Relaxed structures from a DFT study of Ni on Ga's site at the Ga core of the 30° Shockley partial in GaAs (F-43m)

They can include metastable forms and reference structures, such as a clean host or a free molecule. Learned potentials proposed many of the starting structures, and made any amorphous part.

The defect in the dipole's cell (As288Ga287Ni, net moment 3 μB), relaxed in r2SCAN:
576
Lattice="21.4436 -19.6645 0.9696 20.3312 19.6645 -0.8532 0 0 16.0337" pbc="T T T"
As 12.498 9.408 -0.361
Ga 28.719 10.223 -0.287
As 17.197 6.134 -0.184
As 24.149 6.124 -0.152
Ga 19.519 6.941 -0.152
Ga 26.455 6.936 -0.205
As 19.49 9.394 -0.164
As 26.422 9.387 -0.21
Ga 14.834 10.216 -0.234
Ga 21.804 10.207 -0.158
As 14.858 12.676 -0.206
Ga 24.116 13.475 -0.15
As 21.912 2.852 -0.072
Ga 17.262 3.683 -0.118
Ga 24.216 3.672 -0.098
As 21.806 12.66 -0.123
Ga 17.191 13.486 -0.133
As 24.138 15.93 -0.076
Ga 22.025 0.4 0.045
As 17.254 15.941 -0.046
Ga 19.584 16.774 -0.019
As 12.97 -0.457 0.142
Ga 15.215 0.414 0.053
Ga 26.86 -2.855 0.237
Ga 12.987 -2.918 0.288
As 29.296 -6.935 0.401
As 31.645 -3.585 0.395
Ga 10.728 -6.306 0.47
Ga 31.626 -6.066 0.495
As 10.757 -3.897 0.476
As 8.39 -7.008 0.596
Ga 6.1 -2.902 0.72
Ga 34.002 -2.808 0.861
As 6.141 -0.427 0.86
Ga 3.903 0.442 0.967
As 41.227 -0.426 1.1
Ga 38.937 0.409 1.161
As 4.221 2.885 1.205
As 34.164 -0.366 1.28
Ga 6.582 3.688 1.268
As 6.638 6.145 1.369
Ga 34.489 3.746 1.505
As 34.525 6.189 1.535
Ga 8.984 6.931 1.557
Ga 11.333 10.255 1.618
As 11.428 2.81 1.683
As 32.189 2.995 1.674
As 13.691 6.132 1.721
Ga 29.906 6.996 1.673
As 29.885 9.435 1.696
As 9.584 -0.622 1.764
Ga 13.744 3.676 1.797
As 27.619 6.136 1.791
Ga 16.02 6.946 1.806
As 16.005 9.402 1.785
Ga 18.331 10.212 1.842
Ga 25.268 10.2 1.806
As 25.262 12.652 1.836
As 18.433 2.858 1.91
As 25.379 2.861 1.913
Ga 20.746 3.674 1.92
Ga 27.678 3.679 1.851
As 20.68 6.125 1.863
Ga 22.992 6.939 1.855
As 22.959 9.39 1.851
As 18.342 12.668 1.875
Ga 20.663 13.482 1.896
As 23.218 -0.418 2.048
As 30.042 -0.408 1.954
Ga 25.518 0.406 2.011
As 20.713 15.939 1.978
Ga 23.028 16.772 1.959
As 16.278 -0.415 2.113
Ga 11.766 0.396 2.075
Ga 18.576 0.41 2.069
As 18.731 -16.791 2.209
Ga 21.042 -15.96 2.176
As 21.043 -3.685 2.19
Ga 16.409 -2.868 2.217
Ga 23.355 -2.87 2.192
As 21.107 -13.504 2.252
Ga 16.497 -12.671 2.312
Ga 23.427 -12.685 2.262
As 16.5 -10.22 2.334
As 23.45 -10.228 2.289
Ga 18.809 -9.406 2.29
Ga 25.776 -9.414 2.332
As 18.788 -6.953 2.274
As 25.768 -6.957 2.306
Ga 21.1 -6.138 2.257
As 14.116 -3.705 2.307
As 28.052 -3.677 2.284
Ga 30.374 -2.821 2.32
Ga 14.154 -6.159 2.352
Ga 28.094 -6.133 2.378
Ga 9.556 -3.011 2.408
Ga 32.17 0.654 2.376
As 30.453 -10.257 2.484
Ga 11.871 -9.441 2.468
As 11.86 -6.999 2.496
As 32.796 -6.933 2.535
Ga 7.231 -6.203 2.615
As 7.251 -3.758 2.67
Ga 7.495 0.414 2.747
Ga 35.138 -6.15 2.757
As 35.193 -3.693 2.843
Ga 37.549 -2.892 2.937
As 2.835 -0.427 2.976
Ga 0.55 0.415 3.038
As 37.792 -0.438 3.147
Ga 35.509 0.365 3.245
As 7.797 2.828 3.26
As 35.617 2.855 3.46
Ga 10.171 3.588 3.609
As 10.166 6.073 3.594
Ga 33.378 6.988 3.56
Ga 31.083 3.846 3.689
As 31.049 6.261 3.68
Ga 12.496 6.933 3.7
As 12.501 9.407 3.651
Ga 28.727 10.223 3.723
As 14.928 2.855 3.845
As 28.84 2.861 3.842
As 17.192 6.127 3.826
Ga 26.461 6.95 3.802
As 19.494 9.396 3.85
As 26.42 9.399 3.804
Ga 14.837 10.221 3.78
As 14.85 12.683 3.807
As 21.916 2.856 3.934
Ga 17.254 3.674 3.894
Ga 24.216 3.678 3.914
As 24.154 6.135 3.86
Ga 19.515 6.943 3.861
Ga 21.817 10.202 3.882
As 21.817 12.662 3.89
Ga 17.183 13.485 3.884
Ga 24.129 13.482 3.861
As 24.182 15.943 3.931
Ga 22.061 0.405 4.043
Ga 28.913 0.381 3.979
As 17.236 15.941 3.976
Ga 19.565 16.763 3.998
As 19.767 -0.416 4.064
As 26.626 -0.42 4.057
Ga 15.057 0.411 4.087
As 22.184 -16.786 4.174
Ga 17.579 -15.966 4.231
Ga 24.513 -15.954 4.185
As 17.577 -3.689 4.217
As 24.531 -3.691 4.22
Ga 19.879 -2.868 4.185
As 12.733 -0.435 4.198
As 17.639 -13.506 4.299
As 24.584 -13.498 4.269
Ga 19.949 -12.685 4.264
Ga 26.917 -12.685 4.333
As 19.965 -10.227 4.292
Ga 22.281 -9.411 4.289
As 15.327 -6.964 4.341
As 22.265 -6.956 4.271
Ga 17.63 -6.142 4.28
Ga 24.586 -6.145 4.295
Ga 12.94 -2.885 4.3
Ga 26.848 -2.865 4.253
As 13.047 -10.241 4.438
As 26.952 -10.223 4.351
Ga 15.347 -9.413 4.351
As 29.299 -6.932 4.408
As 31.661 -3.583 4.399
Ga 29.286 -9.405 4.46
Ga 10.668 -6.143 4.488
Ga 31.631 -6.066 4.501
As 10.636 -3.663 4.5
As 8.381 -6.994 4.605
Ga 6.168 -2.904 4.723
As 6.418 -0.439 4.818
Ga 34.042 -2.845 4.854
Ga 4.091 0.415 4.939
Ga 32.256 0.649 4.86
As 41.156 -0.433 5.133
Ga 38.868 0.41 5.204
As 4.25 2.872 5.203
As 34.38 -0.432 5.275
Ga 6.598 3.677 5.261
As 6.648 6.138 5.366
Ga 34.51 3.752 5.484
As 34.534 6.192 5.544
As 32.228 2.975 5.638
Ga 8.988 6.931 5.558
Ga 11.331 10.257 5.625
As 11.387 2.787 5.715
As 13.68 6.116 5.735
Ga 29.9 7.004 5.71
As 29.886 9.441 5.714
Ga 13.726 3.653 5.816
Ga 27.67 3.685 5.828
As 27.614 6.139 5.799
Ga 16.014 6.939 5.815
As 16.011 9.396 5.795
Ga 25.235 10.189 5.822
As 30.243 -0.351 5.948
As 18.44 2.86 5.915
As 25.374 2.858 5.92
Ga 20.751 3.677 5.928
As 20.684 6.129 5.871
Ga 22.988 6.965 5.866
As 22.91 9.419 5.938
Ga 18.35 10.201 5.869
As 25.252 12.641 5.854
As 18.349 12.66 5.881
Ga 20.675 13.465 5.917
Ga 18.595 0.41 6.041
Ga 25.482 0.404 6.048
As 20.722 15.93 5.981
Ga 23.033 16.777 5.953
As 16.303 -0.419 6.06
As 23.192 -0.421 6.075
As 18.718 -16.79 6.221
Ga 21.032 -15.957 6.188
As 21.039 -3.686 6.205
Ga 16.411 -2.872 6.21
Ga 23.351 -2.872 6.204
As 21.102 -13.501 6.262
Ga 16.503 -12.668 6.318
Ga 23.421 -12.677 6.272
As 16.503 -10.218 6.348
As 23.451 -10.221 6.298
Ga 18.811 -9.405 6.302
Ga 25.778 -9.406 6.343
As 18.787 -6.952 6.288
As 25.776 -6.947 6.314
Ga 14.16 -6.162 6.346
Ga 21.099 -6.139 6.269
As 14.119 -3.709 6.285
As 28.075 -3.658 6.289
Ga 30.402 -2.784 6.319
Ga 11.626 0.385 6.272
Ga 11.873 -9.445 6.441
As 11.864 -7.004 6.437
Ga 28.105 -6.12 6.384
As 30.453 -10.257 6.49
As 32.791 -6.932 6.546
Ga 7.221 -6.217 6.635
Ga 9.522 -3.01 6.626
As 7.224 -3.776 6.716
Ga 35.132 -6.148 6.778
As 35.176 -3.689 6.879
As 2.873 -0.419 6.916
Ga 7.351 0.433 6.948
Ga 37.528 -2.88 6.96
Ga 0.583 0.419 6.994
As 37.707 -0.42 7.203
As 9.517 -0.616 7.255
Ga 35.411 0.443 7.335
As 7.759 2.853 7.289
As 35.6 2.901 7.481
Ga 10.149 3.605 7.631
As 10.156 6.084 7.606
Ga 33.37 6.993 7.567
Ga 31.085 3.728 7.675
As 31.068 6.181 7.677
Ga 12.491 6.936 7.708
As 12.498 9.409 7.656
Ga 28.716 10.223 7.729
As 28.812 2.885 7.839
As 17.207 6.145 7.833
Ga 26.452 6.939 7.811
As 26.418 9.389 7.807
Ga 14.835 10.215 7.783
As 14.858 12.676 7.811
Ga 29 0.441 7.912
As 14.954 2.859 7.852
As 21.913 2.854 7.945
Ga 17.27 3.691 7.899
Ga 24.217 3.675 7.919
As 24.146 6.128 7.864
Ga 19.53 6.974 7.865
As 19.592 9.431 7.853
Ni 21.807 10.215 7.859
As 21.803 12.562 7.895
Ga 17.193 13.484 7.884
Ga 24.087 13.458 7.867
As 24.132 15.921 7.942
As 26.699 -0.408 8.033
As 17.253 15.941 7.971
Ga 19.585 16.773 7.998
As 19.724 -0.415 8.082
Ga 15.217 0.418 8.069
Ga 22.026 0.401 8.062
As 22.194 -16.785 8.173
Ga 17.58 -15.961 8.247
Ga 24.522 -15.956 8.183
As 17.561 -3.685 8.228
As 24.541 -3.684 8.226
Ga 19.866 -2.866 8.195
As 12.972 -0.454 8.158
As 17.639 -13.503 8.31
As 24.588 -13.5 8.269
Ga 19.949 -12.683 8.275
Ga 26.923 -12.694 8.334
As 19.969 -10.226 8.301
Ga 22.285 -9.409 8.3
As 22.272 -6.953 8.279
Ga 17.618 -6.139 8.29
Ga 24.592 -6.139 8.302
Ga 12.988 -2.916 8.304
Ga 26.861 -2.857 8.254
As 13.026 -10.221 8.446
As 26.953 -10.23 8.357
Ga 15.336 -9.412 8.36
As 15.311 -6.96 8.352
As 29.295 -6.935 8.418
As 31.644 -3.585 8.411
Ga 29.286 -9.409 8.467
Ga 10.728 -6.306 8.486
Ga 31.624 -6.066 8.511
As 10.758 -3.896 8.493
As 8.39 -7.008 8.613
Ga 6.096 -2.909 8.737
Ga 34.001 -2.807 8.878
As 6.14 -0.431 8.877
Ga 3.904 0.442 8.984
As 41.226 -0.426 9.117
Ga 38.936 0.409 9.178
As 4.221 2.885 9.221
As 34.163 -0.365 9.296
Ga 6.582 3.688 9.285
As 6.638 6.146 9.386
Ga 34.489 3.747 9.522
As 34.526 6.189 9.552
Ga 8.983 6.932 9.574
Ga 11.332 10.256 9.634
As 11.429 2.811 9.7
As 32.189 2.995 9.692
As 13.693 6.133 9.737
Ga 29.905 6.995 9.688
As 29.887 9.434 9.709
As 9.584 -0.622 9.781
Ga 13.746 3.677 9.814
As 27.619 6.135 9.806
Ga 16.023 6.949 9.82
As 16.015 9.403 9.795
As 22.911 9.421 9.772
Ga 18.353 10.208 9.832
Ga 25.239 10.196 9.81
As 25.257 12.649 9.848
As 18.435 2.86 9.927
As 25.381 2.858 9.926
Ga 20.747 3.677 9.936
Ga 27.678 3.68 9.867
As 20.683 6.129 9.874
Ga 22.988 6.966 9.861
As 18.347 12.665 9.888
Ga 20.672 13.471 9.887
As 30.042 -0.408 9.971
Ga 25.519 0.404 10.026
As 20.713 15.934 9.989
Ga 23.025 16.772 9.973
As 16.278 -0.414 10.13
As 23.219 -0.419 10.064
Ga 11.767 0.397 10.092
Ga 18.577 0.411 10.086
As 18.731 -16.791 10.226
Ga 21.042 -15.959 10.193
As 21.043 -3.685 10.207
Ga 16.409 -2.867 10.233
Ga 23.355 -2.87 10.209
As 21.107 -13.503 10.268
Ga 16.498 -12.671 10.329
Ga 23.427 -12.684 10.278
As 23.45 -10.227 10.306
Ga 18.81 -9.406 10.308
Ga 25.775 -9.413 10.349
As 18.789 -6.953 10.291
As 25.768 -6.956 10.323
Ga 21.101 -6.138 10.274
As 14.116 -3.704 10.323
As 28.052 -3.678 10.301
Ga 30.373 -2.82 10.337
As 16.501 -10.22 10.352
Ga 14.155 -6.158 10.368
Ga 28.093 -6.134 10.395
Ga 9.555 -3.011 10.424
Ga 32.17 0.655 10.394
As 30.452 -10.256 10.5
Ga 11.873 -9.442 10.483
As 11.86 -6.999 10.512
As 32.795 -6.933 10.552
Ga 7.228 -6.204 10.63
As 7.25 -3.759 10.686
Ga 35.138 -6.15 10.772
Ga 7.494 0.413 10.763
As 35.192 -3.692 10.86
Ga 37.548 -2.891 10.953
As 2.834 -0.426 10.992
Ga 0.55 0.419 11.053
As 37.79 -0.438 11.164
Ga 35.508 0.366 11.261
As 7.797 2.827 11.276
As 35.617 2.855 11.477
Ga 10.171 3.588 11.625
As 10.166 6.074 11.611
Ga 33.377 6.988 11.577
Ga 31.083 3.847 11.706
As 31.048 6.261 11.696
Ga 12.496 6.933 11.716
As 12.503 9.407 11.663
Ga 28.726 10.224 11.729
As 17.193 6.127 11.842
Ga 26.46 6.949 11.815
As 26.418 9.399 11.807
Ga 14.839 10.222 11.79
Ga 21.816 10.203 11.836
As 14.851 12.683 11.821
As 14.928 2.855 11.862
As 21.917 2.856 11.95
As 28.84 2.861 11.858
Ga 17.255 3.674 11.911
Ga 24.216 3.677 11.921
As 24.154 6.134 11.864
Ga 19.516 6.942 11.871
As 19.495 9.395 11.855
As 21.816 12.662 11.894
Ga 17.185 13.486 11.895
Ga 24.128 13.483 11.87
As 24.181 15.944 11.946
Ga 28.913 0.381 11.996
As 17.236 15.942 11.989
Ga 19.565 16.768 12.01
As 19.767 -0.416 12.08
As 26.626 -0.421 12.074
Ga 15.057 0.411 12.104
Ga 22.061 0.405 12.059
As 22.185 -16.784 12.191
Ga 17.578 -15.966 12.248
Ga 24.514 -15.952 12.202
As 17.577 -3.69 12.234
As 24.531 -3.691 12.237
Ga 19.879 -2.868 12.202
As 12.733 -0.435 12.215
As 17.639 -13.506 12.316
As 24.585 -13.497 12.286
Ga 19.949 -12.684 12.281
Ga 26.917 -12.684 12.349
As 19.965 -10.227 12.309
Ga 22.281 -9.411 12.307
As 22.265 -6.956 12.288
Ga 17.63 -6.142 12.296
Ga 24.586 -6.144 12.312
Ga 12.939 -2.885 12.316
Ga 26.848 -2.865 12.27
As 26.952 -10.222 12.368
Ga 15.347 -9.413 12.368
As 15.327 -6.964 12.357
As 29.299 -6.931 12.426
As 31.66 -3.582 12.416
As 13.047 -10.241 12.454
Ga 29.287 -9.405 12.477
Ga 10.668 -6.143 12.503
Ga 31.631 -6.065 12.517
As 10.636 -3.663 12.517
As 8.38 -6.994 12.619
Ga 6.168 -2.903 12.738
As 6.417 -0.439 12.835
Ga 34.042 -2.845 12.87
Ga 32.256 0.65 12.877
Ga 4.091 0.416 12.955
As 41.155 -0.429 13.145
Ga 38.867 0.412 13.219
As 4.25 2.873 13.219
As 34.379 -0.432 13.292
Ga 6.598 3.678 13.277
As 6.649 6.139 13.382
Ga 34.51 3.752 13.502
As 34.534 6.193 13.561
Ga 8.989 6.932 13.575
Ga 11.334 10.258 13.64
As 11.386 2.786 13.731
As 32.227 2.975 13.655
Ga 29.9 7.005 13.726
As 29.881 9.442 13.728
Ga 13.724 3.651 13.832
Ga 27.668 3.684 13.844
As 13.679 6.115 13.751
As 27.614 6.14 13.814
Ga 16.012 6.936 13.829
As 16.002 9.395 13.806
Ga 25.266 10.196 13.828
As 18.439 2.858 13.932
As 25.372 2.86 13.934
Ga 20.75 3.673 13.943
As 20.682 6.124 13.883
Ga 22.994 6.937 13.872
As 22.958 9.388 13.858
Ga 18.33 10.207 13.858
As 25.255 12.646 13.865
As 18.345 12.663 13.894
Ga 20.666 13.482 13.909
As 30.242 -0.35 13.965
As 20.72 15.939 13.991
Ga 23.035 16.779 13.967
As 16.303 -0.421 14.077
As 23.192 -0.422 14.092
Ga 18.594 0.409 14.058
Ga 25.481 0.405 14.063
As 18.717 -16.789 14.238
Ga 21.032 -15.956 14.205
As 21.039 -3.687 14.222
Ga 16.41 -2.873 14.226
Ga 23.351 -2.872 14.221
As 21.102 -13.5 14.278
Ga 16.503 -12.667 14.335
Ga 23.422 -12.676 14.288
As 23.451 -10.221 14.315
Ga 18.811 -9.405 14.319
As 18.787 -6.953 14.305
As 25.776 -6.947 14.331
Ga 21.099 -6.139 14.286
As 14.118 -3.71 14.301
As 28.075 -3.657 14.306
Ga 30.402 -2.783 14.336
Ga 11.626 0.385 14.289
As 16.502 -10.218 14.365
Ga 25.778 -9.406 14.36
Ga 14.159 -6.163 14.362
Ga 28.105 -6.119 14.402
As 30.455 -10.257 14.506
Ga 11.87 -9.445 14.456
As 11.862 -7.003 14.453
As 32.793 -6.932 14.562
Ga 9.522 -3.009 14.642
Ga 7.225 -6.215 14.65
As 7.225 -3.775 14.732
Ga 35.134 -6.147 14.793
As 35.177 -3.689 14.895
As 2.873 -0.418 14.931
Ga 37.529 -2.88 14.974
Ga 0.583 0.418 15.008
Ga 7.351 0.435 14.964
As 37.708 -0.42 15.219
As 9.517 -0.615 15.272
As 7.759 2.854 15.305
Ga 35.412 0.443 15.351
As 35.6 2.901 15.497
Ga 10.149 3.605 15.648
As 10.156 6.084 15.622
Ga 33.369 6.994 15.584
Ga 31.084 3.729 15.692
As 31.067 6.182 15.694
Ga 12.491 6.935 15.725
Ga 28.999 0.441 15.93
As 14.949 2.853 15.869
As 28.811 2.886 15.856
As 19.723 -0.416 16.098
As 26.698 -0.406 16.051
As 22.193 -16.785 16.189
Ga 24.522 -15.956 16.199
As 17.56 -3.686 16.245
As 24.541 -3.683 16.243
Ga 19.865 -2.867 16.212
Ga 17.579 -15.961 16.264
As 17.639 -13.502 16.327
As 24.589 -13.5 16.285
Ga 19.949 -12.683 16.292
As 19.969 -10.226 16.318
Ga 22.285 -9.409 16.317
As 22.272 -6.953 16.296
Ga 17.618 -6.14 16.307
Ga 24.592 -6.138 16.319
Ga 26.923 -12.694 16.351
As 26.954 -10.23 16.374
Ga 15.333 -9.412 16.377
As 15.31 -6.96 16.369
As 13.023 -10.221 16.463
Ga 29.288 -9.409 16.483
